Simulation summary

Within r²SCAN ΔSCF, an O atom (of a hydroxyl; neighbours Ga at 2.00 Å (which has 5 O), In at 2.13 Å (5 O), In at 2.47 Å (5 O); H at 1.000 Å; 1.0 Å from the defect) at interstitial H (charge +1; as a hydroxyl; nearest metals Zn at 2.5 Å, Ga at 2.5 Å, Zn at 2.5 Å, In at 2.7 Å and In at 2.7 Å) in amorphous InGaZnO_x (In/Ga/Zn molar ratio 2/1/2) (remark: a learned potential made the glass; includes a lasting rearrangement of the glass; without the cell's charged background, about 0.2 eV higher per unit of positive charge) is found to have an oxygen 1s core-level binding energy minus its mean value in the film without defects of 0.98 eV.

Within r²SCAN ΔSCF, the O atom (of those within 4 Å) whose 1s level changes most at an O vacancy (charge +2) in amorphous InGaZnO_x (In/Ga/Zn molar ratio 1/3/6) (remark: not checked against measurements; a learned potential made the glass; without the cell's charged background, about 0.2 eV higher per unit of positive charge; some sites aren't minima in HSE06; most sites include a lasting rearrangement of the glass) is found to have a ΔE<sub>B</sub>(O 1s) relative to the O average in the defect-free film (mean of 37 sites) of 0.35 eV, a lowest of 37 site-resolved oxygen 1s binding-energy shifts, with the oxygen mean in the defect-free film taken as zero of -0.86 eV, a highest O 1s core-level shift among 37 sites, relative to the mean O 1s binding energy of the defect-free film of 1.16 eV, an O 1s XPS binding energy shift from the oxygen average of the defect-free film, mean of the 4 sites coordinated to 2 Ga and 1 Zn of 0.36 eV, an O 1s XPS binding energy shift from the oxygen average of the defect-free film, mean of the 3 sites coordinated to 2 Ga and 2 Zn of 0.99 eV and an O 1s XPS binding energy shift from the oxygen average of the defect-free film, mean of the 3 sites coordinated to 1 Ga and 2 Zn of -0.23 eV.

Within HSE06 ΔSCF on r²SCAN geometries, niobium substituting for hafnium paired with barium substituting for hafnium in baddeleyite-type hafnia (charge -1, atom: O with 1 Nb at 1.87 Å, 1 Hf at 2.13 Å and 1 Ba at 2.59 Å, 1.9 Å from the defect) (remark: such values missed their lab check) is found to have an O 1s BE shift referenced to the same crystallographic site in the pristine host of -0.06 eV and a ΔE<sub>B</sub>(O 1s) relative to the perfect-crystal O site average of -0.32 eV.

Within HSE06 ΔSCF on r²SCAN geometries, zirconium substituting for lanthanum paired with hafnium substituting for lanthanum in hexagonal lanthana (charge 0, on the O site with 4 La at 2.37 to 2.45 Å, atom: O with 1 Hf at 2.08 Å, 1 Zr at 2.18 Å and 2 La at 2.48 to 2.49 Å, 2.1 Å from the defect) (remark: such values missed their lab check) is found to have an O 1s BE shift referenced to the same crystallographic site in the pristine host of 0.29 eV and a ΔE<sub>B</sub>(O 1s) relative to the perfect-crystal O site average of 0.42 eV.

Within PBEsol ΔSCF on HSE06 geometries, an O atom (bonded to 1 Si at 1.66 Å and 2 Al at 1.79 to 1.93 Å; 3.3 Å from the defect's centre; 0.2 Å into the amorphous Al2O3 from the interface) at an O vacancy with added 2 H (charge 0; 0.8 Å into the amorphous Al2O3 from the interface) in a stack of amorphous Al2O3 on amorphous SiO2 (remark: atoms' shifts narrowly missed their lab check; one small model of the interface) is found to have an E<sub>B</sub>(O 1s, with defect) − E<sub>B</sub>(O 1s, same atom without defect) of -0.22 eV, an initial-state contribution to the O 1s core-level shift relative to the same atom without the defect of -0.13 eV and a core-hole screening contribution to the O 1s shift with respect to the same atom in the absence of the defect of -0.09 eV.

Within LAK ΔSCF on r²SCAN geometries, an O atom (neighbours Zn at 1.91 Å (which has 3 O), Zn at 2.00 Å (5 O), Zn at 2.04 Å (4 O), Zn at 2.20 Å (5 O); 2.49 Å from the defect) at an O vacancy holding one H (charge +1; as H on metal; the missing O was bonded to 4 Zn; nearest metals Zn at 1.8 Å, Zn at 1.8 Å, Zn at 2.0 Å, Zn at 2.4 Å and Zn at 3.1 Å) in amorphous In-Zn oxide (In:Zn = 1:2) (remark: not checked against measurements; a learned potential made the glass; without the cell's charged background, about 0.2 eV higher per unit of positive charge) is found to have an oxygen 1s core-level binding energy minus its mean value in the film without defects of 0.24 eV.

Within HSE06 ΔSCF, an added O atom (bonded to 2 Si at 1.62 Å with an angle of 155°; 8.1 Å into the Si from the interface) at interstitial O (charge 0; 8.1 Å into the Si from the interface) in a stack of SiO2 on Si(001) under 1.5% biaxial compression (remark: atoms' shifts narrowly missed their lab check; one small model of the interface; includes this model's interface dipole) is found to have an E<sub>B</sub> − ⟨E<sub>B</sub>⟩ for O 1s (average taken inside the amorphous SiO<sub>2</sub> without the defect) of -1.96 eV.

Within LAK ΔSCF on r²SCAN geometries, an O atom (neighbours Ga at 1.90 Å (which has 4 O), Ga at 1.92 Å (4 O), In at 2.08 Å (4 O); 2.44 Å from the defect) at an O vacancy (charge 0; the missing O was bonded to 3 Ga; nearest metals Ga at 1.4 Å, Ga at 1.7 Å, Ga at 2.0 Å, Ga at 3.3 Å and Ga at 3.7 Å) in amorphous InGaZnO_x (In/Ga/Zn molar ratio 1/4/1) (remark: not checked against measurements; a learned potential made the glass; includes a lasting rearrangement of the glass) is found to have an oxygen 1s core-level binding energy minus its mean value in the film without defects of 0.58 eV.

Within HSE06 ΔSCF, an O atom (bonded to 3 In at 2.17 to 2.42 Å and 1 Hf at 2.21 Å; 5.0 Å from the defect's centre; 1.1 Å into the amorphous In3GaZn2O8 from the interface) at an O vacancy (charge 0; 0.1 Å into the amorphous HfO2 from the interface) in a stack of a-HfO<sub>2</sub> on a-In<sub>3</sub>GaZn<sub>2</sub>O<sub>8</sub> (remark: atoms' shifts narrowly missed their lab check; one small model of the interface) is found to have an E<sub>B</sub> − ⟨E<sub>B</sub>⟩ for O 1s (average taken inside the amorphous In<sub>3</sub>GaZn<sub>2</sub>O<sub>8</sub> without the defect) of 0.05 eV.

B on Be's site next to B on Be's site in wurtzite BeO [P63mc] (charge -2, atom: O with 1 B at 1.40 Å and 2 Be at 1.54 to 1.58 Å, 1.4 Å from the defect) was studied in HSE06 ΔSCF on r²SCAN geometries (remark: such values missed their lab check), where its O 1s XPS chemical shift relative to the defect-free host equals -2.11 eV.

Within r²SCAN ΔSCF, an O atom (neighbours In at 2.07 Å (which has 4 O), In at 2.14 Å (5 O), In at 2.19 Å (6 O), In at 2.25 Å (5 O); 2.76 Å from the defect) at interstitial H (charge -1; as H on metal; nearest metals In at 1.9 Å, In at 2.8 Å, In at 2.8 Å, In at 3.1 Å and In at 3.5 Å) in amorphous In2O3 (remark: not checked against measurements; a learned potential made the glass; usually not the lowest form at this charge; without the cell's charged background, about 0.2 eV higher per unit of positive charge) is found to have an oxygen 1s core-level binding energy minus its mean value in the film without defects of 0.35 eV.

Within LAK ΔSCF on r²SCAN geometries, an O atom (neighbours Ga at 1.80 Å (which has 4 O), Ga at 1.82 Å (3 O); 2.64 Å from the defect) at an O vacancy (charge 0; the missing O was bonded to 1 In and 2 Ga; nearest metals Ga at 1.3 Å, Ga at 1.8 Å, In at 2.4 Å, Ga at 3.3 Å and Ga at 3.6 Å) in amorphous In-Ga-O with In:Ga = 1:5 (remark: not checked against measurements; a learned potential made the glass) is found to have an oxygen 1s core-level binding energy minus its mean value in the film without defects of -1.22 eV.

Within r²SCAN ΔSCF, an O atom (neighbours Zn at 1.96 Å (which has 4 O), In at 2.11 Å (5 O), In at 2.19 Å (6 O), In at 2.22 Å (6 O)) in amorphous In-Zn oxide (In:Zn = 5:1) (defect-free, quenched sample 3) (remark: not checked against measurements; a learned potential made the glass) is found to have an oxygen 1s core-level binding energy minus its mean value in the film without defects of 0.08 eV.

Within HSE06 ΔSCF on r²SCAN geometries, interstitial oxygen paired with silicon on the carbon site in 4H-silicon carbide (4H polytype, charge 0, on the C site with 4 Si at 1.89 Å, atom: O with 2 Si at 1.59 to 1.61 Å, part of the defect) (remark: such values missed their lab check) is found to have an O 1s XPS chemical shift vs. O on the C site (q = +2) of -3.29 eV.

An O atom (neighbours Ga at 1.95 Å (which has 5 O), In at 2.14 Å (5 O), In at 2.16 Å (6 O), In at 2.20 Å (6 O)) in amorphous In-Ga-Zn oxide (In:Ga:Zn = 4:1:1) (defect-free, quenched sample 5) was studied in HSE06 ΔSCF on r²SCAN geometries (remark: not checked against measurements; a learned potential made the glass), where its oxygen 1s core-level binding energy minus its mean value in the film without defects equals 0.07 eV.

An O atom (bonded to 1 Ga at 1.85 Å, 1 Zn at 2.01 Å and 1 In at 2.13 Å; 3.1 Å from the defect's centre; 4.5 Å into the amorphous InGaZnO4 from the interface) at an O vacancy with added F (charge +1; 1.9 Å into the amorphous InGaZnO4 from the interface) in a stack of a-SiO<sub>2</sub> on a-InGaZnO<sub>4</sub> (model 2) was studied in PBEsol ΔSCF on HSE06 geometries (remark: atoms' shifts narrowly missed their lab check; one small model of the interface), where its E<sub>B</sub>(O 1s, with defect) − E<sub>B</sub>(O 1s, same atom without defect) equals 0.50 eV, its initial-state contribution to the O 1s core-level shift relative to the same atom without the defect equals 0.44 eV and its core-hole screening contribution to the O 1s shift with respect to the same atom in the absence of the defect equals 0.06 eV.

Within PBEsol ΔSCF on r²SCAN+rVV10 geometries, an O atom (in ClHOSb; bonded to H and Sb; accepting an H bond from O, donating an H bond to O) of the adsorbed product of the step O-SbCl2* + H2O → O-SbCl(OH)* + HCl (earlier: SbCl3 binds at O-H and loses Cl as HCl) on α-cristobalite SiO<sub>2</sub> (101) with silanol number α<sub>OH</sub> = 4.9 nm⁻² (single silanols) (0.61 nm⁻² coverage) (remark: not checked against measurements; the product may have lower forms; less sure, as electrons probably drifted into a level that the hole pulls down) is found to have a ΔE<sub>B</sub>(O 1s) relative to O bound to 2 H in H<sub>2</sub>O(g) of -1.96 eV.

An O atom (bonded to 2 Si at 1.64 to 1.65 Å with an angle of 137°; 2.6 Å from the defect's centre; 0.2 Å into the Si0.75Ge0.25 from the Si0.75Ge0.25/SiO2 interface at the channel's lower face) at interstitial H (charge +1; 1.4 Å into the amorphous SiO2 from the Si0.75Ge0.25/SiO2 interface at the channel's lower face) in a stack of Si<sub>0.75</sub>Ge<sub>0.25</sub>(001) channel strained to Si with HfO<sub>2</sub>/SiO<sub>2</sub> as gate dielectric was studied in r²SCAN ΔSCF on HSE06 geometries (remark: atoms' shifts narrowly missed their lab check; one small model of the interface; the alloy is an ordered stand-in; not converged with the cell's size; includes this model's interface dipole), where its ΔBE of O 1s (reference: mean line inside the a-SiO<sub>2</sub> on top of the channel, defect absent) equals -1.07 eV.

An O atom (bonded to 3 Zr at 1.99 to 2.24 Å; 2.4 Å from the defect's centre; 0.7 Å into the amorphous ZrO2 from the interface) at an O vacancy (charge -1; spin moment 1 μB; 1.9 Å into the amorphous ZrO2 from the interface) in a stack of a-ZrO<sub>2</sub> on a-Al<sub>2</sub>O<sub>3</sub> was studied in PBEsol ΔSCF on HSE06 geometries (remark: atoms' shifts narrowly missed their lab check; one small model of the interface; the mean of any spin-split line), where its E<sub>B</sub> − ⟨E<sub>B</sub>⟩ for O 1s (average taken inside the amorphous ZrO<sub>2</sub> without the defect) equals -0.11 eV.

An O atom (neighbours Zn at 1.94 Å (which has 4 O), Zn at 1.97 Å (5 O), Zn at 1.99 Å (4 O), Zn at 2.06 Å (4 O)) in amorphous Ga-Zn-O with Ga:Zn = 1:5 (pristine, quenched model 6) was studied in r²SCAN ΔSCF (remark: not checked against measurements; a learned potential made the glass), where its oxygen 1s core-level binding energy minus its mean value in the film without defects equals 0.05 eV.

Within LAK ΔSCF on r²SCAN geometries, an O atom (neighbours Zn at 1.96 Å (which has 4 O), Zn at 1.96 Å (4 O), Zn at 1.98 Å (4 O), In at 2.14 Å (6 O); 2.92 Å from the defect) at an O vacancy holding one H (charge -1; as H on metal; the missing O was bonded to 2 In and 2 Zn; nearest metals Zn at 1.7 Å, Zn at 1.9 Å, In at 2.4 Å, Zn at 2.5 Å and Ga at 3.2 Å) in amorphous InGaZnO_x (In/Ga/Zn molar ratio 3/1/1) (remark: not checked against measurements; a learned potential made the glass; it may ionize in a larger cell; metals trap two of the electrons, and in HSE06 such forms are almost never as stable as charge +1; includes a lasting rearrangement of the glass; without the cell's charged background, about 0.2 eV higher per unit of positive charge) is found to have an oxygen 1s core-level binding energy minus its mean value in the film without defects of 0.39 eV.

Within r²SCAN ΔSCF on HSE06+D3(BJ) geometries, an O atom (bonded to 3 Hf at 2.00 to 2.18 Å; 2.4 Å from the defect's centre; 4.1 Å into the amorphous HfO2 from the interface) at an O vacancy (charge +1; spin moment 1 μB; 3.2 Å into the amorphous HfO2 from the interface) in a stack of amorphous HfO<sub>2</sub>/monolayer WS<sub>2</sub> stack (remark: atoms' shifts narrowly missed their lab check; one small model of the interface; the mean of any spin-split line) is found to have an E<sub>B</sub>(O 1s, with defect) − E<sub>B</sub>(O 1s, same atom without defect) of 0.45 eV.

Within HSE06 ΔSCF on r²SCAN geometries, an O atom (neighbours Zn at 1.90 Å (which has 4 O), Ga at 1.92 Å (4 O), Zn at 1.96 Å (4 O), In at 2.27 Å (6 O); 2.8 Å from the defect) at an O vacancy (charge +2; the missing O was bonded to 2 In and 1 Zn; nearest metals Zn at 2.4 Å, Zn at 2.6 Å, In at 2.7 Å, In at 3.0 Å and In at 3.1 Å) in amorphous In-Ga-Zn oxide (In:Ga:Zn = 2:1:3) (remark: not checked against measurements; a learned potential made the glass; without the cell's charged background, about 0.2 eV higher per unit of positive charge) is found to have an oxygen 1s core-level binding energy minus its mean value in the film without defects of 0.75 eV.

Within PBEsol ΔSCF on r²SCAN geometries, an oxygen vacancy defect paired with fluorine substituting for oxygen in zircon (ZrSiO<sub>4</sub>) (charge -1, atom: O with 1 Si at 1.60 Å and 2 Zr at 2.04 to 2.70 Å, 4.2 Å from the defect) (remark: such values missed their lab check) is found to have an O 1s XPS chemical shift relative to the defect-free host of -0.86 eV.